Calculated properties

gaseous AlCl3(NCMe), name: (acetonitrile)trichloroaluminium / binary-encounter-Bethe (BEB) theory on Hartree-Fock orbitals with an ωB97M-V threshold (remark: not checked against measurements) / electron-impact ionization rate coefficient (Maxwellian electrons, kT = 2 eV) 3.2e-16 m³/s / electron-impact ionization rate coefficient (Maxwellian electrons, kT = 3 eV) 3.1e-15 m³/s / electron-impact ionization rate coefficient (Maxwellian electrons, kT = 5 eV) 2.2e-14 m³/s / electron-impact ionization rate coefficient (Maxwellian electrons, kT = 10 eV) 1.2e-13 m³/s
InGaZnO4 in a low-density amorphous state at 4.75 g/cm³, O atom (bonded to 3 In at 2.06 to 2.18 Å), defect-free, quenched sample 6 / r²SCAN with semicore states (remark: such values missed their lab check; a learned potential made the glass) / quadrupole coupling C_Q of ¹⁷O 2.96 MHz
1 ML H(fcc)/Ru(0001), surface Ru atom (bonded to 2 H and 9 Ru, and to O of the adsorbate; level with the adsorbate-free surface's top heavy atom) beside reacted AlMe2(OiPr) (split into C4H10AlO (on Ru) and CH4 (with H from the slab, with no bond to the surface)), coverage 0.99 per nm² / r²SCAN on r²SCAN+rVV10 geometries (remark: other products may be lower) / Bader charge of Ru (ground state) 0.26 e / Bader charge of Ru (with the core hole, counting its charge) -0.05 e
α-Al2O3 [R-3c], Zn on Al's site, charge +1, spin 1, about C3 symmetry, nucleus: O with 3 Al at 1.90 to 1.99 Å and 1 Zn at 2.08 Å, with the most spin, mean of 3 alike / r²SCAN on HSE06 geometries / quadrupole coupling eQVzz/h of ¹⁷O -4.96 MHz / net spin on the atom (in its Voronoi cell) 0.290 electrons